Within LAK with a full core hole on r²SCAN geometries, an O atom (neighbours Ga at 1.87 Å (which has 4 O), Ga at 1.91 Å (5 O), In at 2.14 Å (4 O); 3.65 Å from the defect) at an O vacancy (charge 0; the missing O was bonded to 2 In and 2 Zn; nearest metals In at 2.1 Å, In at 2.1 Å, Zn at 2.5 Å, Zn at 2.6 Å and Ga at 3.7 Å) in low-density amorphous structure of InGaZnO4 at 5.24 grams per cubic centimetre (1 eV broadening, energy scale calibrated to ZnO's measured peak) (remark: not checked against measurements; a learned potential made the glass; includes a lasting rearrangement of the glass) is found to have a maximum cross-section σ_max of the 1st of 3 O K-edge absorption peaks of 0.94 Mb, a peak absorption cross section at the oxygen K edge (2nd peak out of 3) of 1.19 Mb and an O K-edge absorption cross section at the 3rd of 3 peaks of 0.67 Mb.

Within r²SCAN+rVV10, GaN(10-10) with one OH on each top Ga and one H on each top N, with adsorbed SiH4 (coverage 1.01 per nm², intact) is found to have an E_def,surf of 0.01 eV, an E(adsorbate in adsorbed geometry) − E(relaxed free adsorbate) of 0.00 eV, an interaction energy of adsorbate and substrate frozen in their adsorbed geometries of -0.34 eV, an E_ads,nl (nonlocal dispersion part of the adsorption energy) of -0.17 eV, a change in zero-point energy upon adsorption of 0.05 eV and an ω_max of the adsorbate (harmonic) of 2240 cm⁻¹.

Within transition-state theory on rev-vdW-DF2//r²SCAN+rVV10, HfCl4 adsorbed on a full inhibitor layer of acetylacetone (enol) (bound by Hacac → C5H7O2* + ½ H2; 2.7 per nm²), less one molecule per cell, on bare tungsten(110) (1.48 nm² cell, gas at 10 Pa) (remark: not checked against measurements; with estimated vibrations) is found to have a base-10 logarithm of the equilibrium fractional coverage of the intact adsorbate at 250 °C, without reactions of 0.0.

tetragonal (P42/nmc) ZrO2 with Ce on 6.25% of the cation sites (clamped to the polar phase's (001) plane at 0% biaxial strain, in its own lowest orientation, one quasi-random Zr30Ce2O64 cell) was studied in HSE06 on r²SCAN+rVV10 geometries (remark: not checked against measurements), where its HOMO energy relative to the polar Pca2_1 film, anion-aligned equals -0.21 eV and its ΔE_CBM vs polar Pca21 film (anion alignment) equals 0.08 eV.

The reaction Mo(MeCp)(CO)2(NO) → Mo(MeCp)(CO)2* + NO* (Mo(MeCp)(CO)2(NO) = dicarbonyl(methylcyclopentadienyl)(nitrosyl)molybdenum) on bare platinum(111) (1.07 nm² cell) was studied in optB88-vdW//r²SCAN+rVV10 (remark: not checked against measurements; its electronic state is in doubt), where its adsorbed-product state energy with respect to the isolated reactants equals -3.08 eV.

The reaction N(surface) + 3 HCl(g) → 3 Cl(surface) + NH3(g) on initially clean β-Si3N4(10-10) with 2.3 N/nm² replaced by Cl (3 Cl per N) (1.32 nm² cell) was studied in RPBE//r²SCAN+rVV10 (remark: not checked against measurements; a rebuilt layer, which a real surface needn't reach), where its cumulative average reaction energy up to this coverage, starting from zero equals -3.77 eV and its mean ΔE_rxn from 1.5 nm⁻² up to this coverage equals -2.01 eV.

substitutional Rh at the Ru site 4.3 Å below the Al-terminated RuAl(100) surface was studied in rev-vdW-DF2 (remark: this method missed its lab check on pure metals), where its substitution energy of Rh for Ru relative to bulk Rh and bulk Ru equals -1.05 eV.

The reaction O-H* + Ru(cymene)(chd) → O-Ru(chd)(cymene·H)* (Ru(cymene)(chd) = (1,3-cyclohexadiene)(p-cymene)ruthenium) on amorphous SiO2 with a methylated surface, used as a model of SiOCH, having 2.8 Si-CH3 and 1.4 OH per square nanometer (1.45 nm² cell, gas at 10 Pa) was studied in transition-state theory on rev-vdW-DF2//r²SCAN+rVV10 (remark: this method missed its lab check on sticking probabilities; a lower path may exist; one patch of a glass that a learned potential made; the product can fall back, so it assumes a further step that takes 1 s; the slab may have a lower form; with estimated vibrations), where its log10(r_net / s⁻¹) per site at 150 °C, competing reactions neglected equals -16.6, its log10(r_net / s⁻¹) per site at 250 °C, competing reactions neglected equals -16.5, its log10(r_net / s⁻¹) per site at 350 °C, competing reactions neglected equals -16.5 and its log10(r_net / s⁻¹) per site at 450 °C, competing reactions neglected equals -16.5.

polar orthorhombic HfO2 (space group 29) with cation-site Y at 6.25% and compensating O vacancies on 1.56% of the O sublattice (stress-free, one quasi-random Hf30Y2O63 cell, lowest unconstrained path found for polarization reversal in 32 formula units) was studied in r²SCAN+rVV10 (remark: not checked against measurements), where its barrier height for polarization switching equals 51.2 meV per formula unit.

Within scalar-relativistic CCSD(T), a two-atom system of uncharged Zn and Ge in free space (lowest electronic state found, relative to the separate atoms) (remark: not checked against measurements) is found to have an interaction energy at a separation of 1.3 Å of 25.00 eV, an interaction energy at a separation of 1.4 Å of 16.00 eV, an interaction energy at a separation of 1.5 Å of 10.16 eV, an interaction energy at a separation of 1.6 Å of 6.321 eV, an interaction energy at a separation of 1.8 Å of 1.848 eV and an interaction energy at a separation of 2 Å of 0.053 eV.

Within optB88-vdW//rev-vdW-DF2, the surface step H2O* + I* → HI* + OH* on the Al/Ni-terminated (110) face of NiAl (remark: the same calculation in rev-vdW-DF2 missed its lab check) is found to have an activation barrier from reactants adsorbed at infinite separation of 1.07 eV.

perovskite SrTiO3 with 1 Al substituting for Ti and 1 H interstitial per 8 formula units (lowest arrangement found, stress-free, space group P1, pseudocubic axes a ≤ b ≤ c) was studied in DFT-LDA (remark: the same calculation in r2SCAN+rVV10 missed its lab check; the cell is polar, so this may be a frozen ferroelectric's response; omits the quantum motion that keeps real SrTiO3 non-polar), where its soft-mode wavenumber along a equals 121 cm⁻¹, its soft-mode frequency (E ∥ b) equals 99 cm⁻¹, its soft-mode wavenumber along c equals 84 cm⁻¹, its relative contribution of the soft mode to the lattice dielectric constant along a equals 0.15, its soft-mode fraction of the ionic dielectric constant along b equals 0.23 and its c-axis soft-mode contribution normalized to the c-axis ionic dielectric constant equals 0.61.